DFT results

PBEsol on HSE06 geometries run on low quartz (SiO2), osmium replacing silicon, charge -1, spin 3/2, about C2 symmetry, nucleus: O with 2 Si at 1.61 to 1.63 Å, 3.47 Å from the atom with the most spin, mean of 2 alike finished: Fermi contact hyperfine coupling a_iso of ¹⁷O = 0.62 MHz, anisotropic part b of the ¹⁷O hyperfine interaction (A∥ = a_iso + 2b) = -0.21 MHz, oxygen-17 quadrupole coupling constant (QCC) = -5.51 MHz, N↑ − N↓ in the atom's Voronoi cell = 0.001 electrons
PBEsol on HSE06 geometries run on wurtzite ZnO [P63mc], Tc on Zn's site, charge +3, spin 1, about C3v symmetry, nucleus: O with 3 Zn at 1.97 Å and 1 Tc at 2.11 Å, 2.11 Å from the atom with the most spin finished: Fermi contact hyperfine coupling a_iso of ¹⁷O = 1.97 MHz, anisotropic part b of the ¹⁷O hyperfine interaction (A∥ = a_iso + 2b) = 0.96 MHz, oxygen-17 quadrupole coupling constant (QCC) = -0.60 MHz, N↑ − N↓ in the atom's Voronoi cell = 0.022 electrons
DD-PBE0 on HSE06 geometries run on cubic Y2O3 [#206], scandium replacing yttrium, charge +1, spin 1/2, on the Y site with 6 O at a mean 2.28 Å, about C1 symmetry, nucleus: O with 1 Sc at 2.18 Å and 3 Y at 2.27 to 2.38 Å, 2.85 Å from the atom with the most spin finished: Fermi contact hyperfine coupling a_iso of ¹⁷O = -7.82 MHz, anisotropic part b of the ¹⁷O hyperfine interaction (A∥ = a_iso + 2b) = -9.66 MHz, oxygen-17 quadrupole coupling constant (QCC) = 1.35 MHz, N↑ − N↓ in the atom's Voronoi cell = 0.055 electrons
HSE06 run on α-Al2O3 [R-3c], Hf on Al's site next to Hf on Al's site, charge -1, spin 1/2, about Ci symmetry, nucleus: O with 2 Al at 1.74 to 1.83 Å and 2 Hf at 2.09 to 2.11 Å, 2.09 Å from the atom with the most spin, mean of 2 alike finished: Fermi contact hyperfine coupling a_iso of ¹⁷O = 0.34 MHz, anisotropic part b of the ¹⁷O hyperfine interaction (A∥ = a_iso + 2b) = -3.84 MHz, oxygen-17 quadrupole coupling constant (QCC) = -2.13 MHz, EFG asymmetry parameter η = 0.54, N↑ − N↓ in the atom's Voronoi cell = 0.054 electrons, Np↑ − Np↓ in the atom's PAW sphere = 0.014 electrons
PBEsol on HSE06 geometries run on β-Ga2O3 [#12], defect pair of iron replacing gallium and zinc replacing gallium, charge 0, spin 2, on the Ga site with 4 O at a mean 1.84 Å and the Ga site with 6 O at a mean 2.00 Å, about C1 symmetry, nucleus: O with 1 Fe at 1.75 Å, 1 Zn at 2.03 Å and 1 Ga at 2.05 Å, 1.75 Å from the atom with the most spin finished: Fermi contact hyperfine coupling a_iso of ¹⁷O = -4.91 MHz, anisotropic part b of the ¹⁷O hyperfine interaction (A∥ = a_iso + 2b) = 7.03 MHz, oxygen-17 quadrupole coupling constant (QCC) = -4.14 MHz, N↑ − N↓ in the atom's Voronoi cell = 0.224 electrons
HSE06 run on monoclinic ZrO2, defect pair of scandium replacing zirconium and yttrium replacing zirconium, charge -1, spin 1/2, about C1 symmetry, nucleus: O with 2 Zr at 2.05 to 2.12 Å and 1 Sc at 2.08 Å, 2.8 Å from the atom with the most spin (remark: this charge is never the stable one) finished: Fermi contact hyperfine coupling a_iso of ¹⁷O = -9.08 MHz, anisotropic part b of the ¹⁷O hyperfine interaction (A∥ = a_iso + 2b) = -7.47 MHz, oxygen-17 quadrupole coupling constant (QCC) = -1.06 MHz, EFG asymmetry parameter η = 0.85, N↑ − N↓ in the atom's Voronoi cell = 0.043 electrons, Ns↑ − Ns↓ in the atom's PAW sphere = 0.001 electrons
DD-PBE0 on HSE06 geometries run on monoclinic HfO2 [#14], defect pair of sulfur replacing oxygen and hydrogen at an interstitial site, charge 0, spin 1/2, on the O site with 3 Hf at a mean 2.08 Å, about C1 symmetry, nucleus: O with 4 Hf at 2.14 to 2.28 Å, 4.58 Å from the atom with the most spin (remark: this charge is never the stable one) finished: Fermi contact hyperfine coupling a_iso of ¹⁷O = -12.7 MHz, anisotropic part b of the ¹⁷O hyperfine interaction (A∥ = a_iso + 2b) = -2.22 MHz, oxygen-17 quadrupole coupling constant (QCC) = -0.88 MHz, N↑ − N↓ in the atom's Voronoi cell = 0.020 electrons
PBEsol on HSE06 geometries run on hafnon (HfSiO4), nickel replacing hafnium, charge -1, spin 3/2, about Cs symmetry, nucleus: O with 1 Si at 1.62 Å, 1 Ni at 1.99 Å and 1 Hf at 2.20 Å, 1.99 Å from the atom with the most spin finished: Fermi contact hyperfine coupling a_iso of ¹⁷O = -26.8 MHz, anisotropic part b of the ¹⁷O hyperfine interaction (A∥ = a_iso + 2b) = -5.56 MHz, oxygen-17 quadrupole coupling constant (QCC) = 3.79 MHz, N↑ − N↓ in the atom's Voronoi cell = 0.094 electrons
HSE06 run on HfZrO4 [#7], defect pair of carbon replacing oxygen and strontium replacing hafnium, polar orthorhombic phase, Hf and Zr in alternate (001) planes, charge +1, spin 1/2, on the O site with 2 Hf and 2 Zr at a mean 2.19 Å, about C1 symmetry, nucleus: O with 1 Hf at 2.06 Å, 2 Zr at 2.11 to 2.26 Å and 1 Sr at 2.45 Å, 2.78 Å from the atom with the most spin (remark: this charge is never the stable one) finished: Fermi contact hyperfine coupling a_iso of ¹⁷O = -15.8 MHz, anisotropic part b of the ¹⁷O hyperfine interaction (A∥ = a_iso + 2b) = -5.15 MHz, N↑ − N↓ in the atom's Voronoi cell = 0.035 electrons, Ns↑ − Ns↓ in the atom's PAW sphere = 0.002 electrons, Np↑ − Np↓ in the atom's PAW sphere = 0.024 electrons
DD-PBE0 on HSE06 geometries run on argutite (GeO2), manganese replacing germanium, charge -1, spin 2, about D2h symmetry, nucleus: O with 3 Ge at 1.86 to 1.93 Å, 3.45 Å from the atom with the most spin, mean of 4 alike finished: Fermi contact hyperfine coupling a_iso of ¹⁷O = -0.56 MHz, anisotropic part b of the ¹⁷O hyperfine interaction (A∥ = a_iso + 2b) = -0.26 MHz, oxygen-17 quadrupole coupling constant (QCC) = 7.93 MHz, N↑ − N↓ in the atom's Voronoi cell = 0.002 electrons
PBEsol on HSE06 geometries run on rutile (TiO2), iridium replacing titanium, charge 0, spin 1/2, about C2h symmetry, nucleus: O with 2 Ti at 1.95 to 1.97 Å and 1 Ir at 1.98 Å, 1.98 Å from the atom with the most spin, mean of 2 alike finished: Fermi contact hyperfine coupling a_iso of ¹⁷O = -2.36 MHz, anisotropic part b of the ¹⁷O hyperfine interaction (A∥ = a_iso + 2b) = -11.8 MHz, oxygen-17 quadrupole coupling constant (QCC) = -4.36 MHz, N↑ − N↓ in the atom's Voronoi cell = 0.076 electrons
PBEsol on HSE06 geometries run on rutile SnO2, defect pair of indium replacing tin and indium replacing tin, charge -1, spin 1/2, about Cs symmetry, nucleus: O with 1 Sn at 2.12 Å and 2 In at 2.21 to 2.25 Å, with the most spin finished: Fermi contact hyperfine coupling a_iso of ¹⁷O = -17.4 MHz, anisotropic part b of the ¹⁷O hyperfine interaction (A∥ = a_iso + 2b) = -68.1 MHz, oxygen-17 quadrupole coupling constant (QCC) = -3.99 MHz, N↑ − N↓ in the atom's Voronoi cell = 0.480 electrons